First-principles data

formula; space group; functional; result
SrHf(PO4)2; C2/m; DFT-r2SCAN; "hole effective mass along b 2.2 m0; hole effective mass along a direction 20° from [10−1] 4.0 m0"
PuO2(SO4); P21/c; DFT-r2SCAN; "hole mass 8° off the a-axis 12 m0; hole effective mass along b 23 m0; valence-band hole effective mass at an angle of 8° to the reciprocal axis c* 48 m0"
monoclinic BaSn2O2(OH)2; P2_1/m, #11; r2SCAN+rVV10; "hole effective mass along b 1.2 m0; effective mass of holes normal to the (100) plane 1.6 m0; c-axis hole effective mass 6.8 m0"
orthorhombic CaCo2O4; Cmcm, #63; r2SCAN+U; "hole effective mass along b 2.2 m0; c-axis hole effective mass 2.3 m0; hole effective mass along [100] 2.8 m0"
tetragonal magnesium indium telluride; P-42m, #111; r2SCAN+rVV10; "in-plane (ab) hole effective mass 0.74 m0; c-axis hole effective mass 0.85 m0"
trigonal KBaScF6; P-31c, #163; DFT-r2SCAN; "in-plane (ab) hole effective mass 26 m0; c-axis hole effective mass 7.8 m0"
trigonal MgCd5As2Cl6; P-3m1, #164; r2SCAN+rVV10; in-plane (ab) hole effective mass 9.9 m0
Bi6FeTi4O18; Fmm2; r2SCAN+U; "c-axis hole effective mass 8.3 m0; hole effective mass along [100] 30 m0"
trigonal Rb3Sr2CaCl9; P-3m1, #164; r2SCAN+rVV10; "in-plane (ab) hole effective mass 2.6 m0; c-axis hole effective mass 2.8 m0"
rhombohedral Li4Tb3ErS8; R-3m, #166; DFT-r2SCAN; "in-plane (ab) hole effective mass 2.2 m0; c-axis hole effective mass 0.45 m0"
monoclinic Ba3GeN; C2/m, #12; r2SCAN+rVV10; "out-of-plane hole effective mass (⊥ ab) 0.25 m0; hole effective mass along [100] 0.69 m0; hole effective mass along b 2.7 m0"
Tl3OI; P63/mmc; r2SCAN+rVV10; "in-plane (ab) hole effective mass 0.35 m0; c-axis hole effective mass 0.69 m0"
C30H48O2; P-1; r2SCAN+rVV10; "hole effective mass along [100] 2.4 m0; hole effective mass along a direction 13° from [011] 33 m0"
monoclinic PbInO(AsO4); C2/c, #15; DFT-r2SCAN; "hole effective mass along a direction 12° from [101] 2.8 m0; hole effective mass along b 3.1 m0; hole effective mass along a direction 10° from [10−1] 16 m0"
Ca9O2F14; P-3; DFT-r2SCAN; in-plane (ab) hole effective mass 18 m0
trigonal Li3PrP2; P-3m1, #164; DFT-r2SCAN; "in-plane (ab) hole effective mass 1.1 m0; c-axis hole effective mass 0.17 m0"
monoclinic Sr2SmBiO6; P2_1/c, #14; DFT-r2SCAN; "hole effective mass along b 3.5 m0; valence-band hole effective mass at an angle of 10° to the reciprocal axis c* 4.7 m0; hole mass 10° off the a-axis 4.9 m0"
hexagonal KScS2; P6_3/mmc, #194; DFT-r2SCAN; in-plane (ab) hole effective mass 0.56 m0
RaSnTeO6; P312; DFT-r2SCAN; "in-plane (ab) hole effective mass 4.7 m0; c-axis hole effective mass 3.2 m0"
orthorhombic Rb2BiWO4(PO4); Ibca, #73; DFT-r2SCAN; "hole effective mass along [100] 0.80 m0; hole effective mass along b 11 m0"
monoclinic BaCo2Sn4O11; C2/c, #15; r2SCAN+U; "hole effective mass along b 1.4 m0; hole effective mass along [100] 4.2 m0"
monoclinic Ag2CuP4O12; C2/c, #15; DFT-r2SCAN; "m_h* (13° from c) 2.4 m0; hole effective mass m_h* at 13° from the (100) normal 6.5 m0"
trigonal SrVSeO6; P-31c, #163; DFT-r2SCAN; in-plane (ab) hole effective mass 3.5 m0
FeThF6; I4/mmm; r2SCAN+U; in-plane (ab) hole effective mass 17 m0
CsHBrF; Pm; r2SCAN+rVV10; "hole effective mass along b 0.73 m0; hole effective mass m_h* at 6° from the (100) normal 15 m0; m_h* (6° from c) 39 m0"
tetragonal La2MoO5; I4/m, #87; r2SCAN+U; "in-plane (ab) hole effective mass 6.0 m0; c-axis hole effective mass 8.7 m0"
monoclinic C9H4N2O4Pb; P2_1/c, #14; r2SCAN+rVV10; c-axis hole effective mass 1.2 m0
Zn3WN4; Pmn21; DFT-r2SCAN; "hole effective mass along b 1.3 m0; c-axis hole effective mass 1.7 m0; hole effective mass along [100] 1.8 m0"
monoclinic Li3Tb2DyS6; C2/m, #12; DFT-r2SCAN; "out-of-plane hole effective mass (⊥ ab) 0.45 m0; hole effective mass along [100] 2.2 m0; hole effective mass along b 2.2 m0"
tetragonal Tb4Si2O7S3; I4_1/amd, #141; DFT-r2SCAN; "in-plane (ab) hole effective mass 6.3 m0; c-axis hole effective mass 3.6 m0"
trigonal RbPbCrCl6; P312, #149; r2SCAN+U+rVV10; "in-plane (ab) hole effective mass 34 m0; c-axis hole effective mass 41 m0"
trigonal Cs3KCo2Br8; P-3m1, #164; r2SCAN+U+rVV10; in-plane (ab) hole effective mass 24 m0